Simulation summary

* chemisorbed O on 1 ML Zn/Au(111): PET-MAD (a learned potential) adsorption energy of oxygen at a coverage of 1/4 ML -3.82 eV, oxygen adsorption energy for the coverage step from 1/4 to 1/2 ML -3.55 eV, adsorption energy E_ads of the O added between 1/2 and 1 ML -2.02 eV, surface-normal vibrational wavenumber of O at 1/4 ML 278 cm⁻¹
* B hopping along Si²⁺-O-Si⁴⁺ at a thick rough Si(001)/SiO2 interface, model C (across 11: Si-O-Si 135°) with charge +1: PET-MAD (a learned potential) energy difference for the hop (final minus initial) -1.04 eV, diffusion barrier 0.918 eV
* P diffusion along the Si³⁺-Si³⁺-O path at the Si(001)/SiO2 interface (model B, entry 2, Si-Si bond length 2.26 Å, Si-O-Si bond angle 125°): HSE06 (CP2K, on relaxed structures, arrangements: 3) formation energy referenced to the atom in crystalline Si 2.76 eV, energy difference for the hop (final minus initial) 0.845 eV
* O2 interacting with the Re(0001) slab carrying 3/4 ML of chemisorbed oxygen: r2SCAN (VASP) O2 dissociation activation energy E_a 0.16 eV, O2 dissociative adsorption energy E_ads -6.77 eV, work function Φ before O2 reaches the surface 6.24 eV